Simulation summary

## CaPbTi₂O₆ (Pmm2)
PBEsol results
cell length a: 3.744 Å
length of lattice vector b: 7.573 Å
lattice parameter c: 4.468 Å
volumetric mass density: 5.755 g/cm3
average nearest-neighbor distance: 1.960 Å
minimum distance from O to its nearest neighbors: 1.754 Å

## Al₄O₅ (Cmcm)
PBEsol results
cell length a: 3.004 Å
length of lattice vector b: 10.25 Å
lattice parameter c: 12.04 Å
volumetric mass density: 3.365 g/cm3
average nearest-neighbor distance: 1.825 Å
minimum distance from Al to its nearest neighbors: 1.764 Å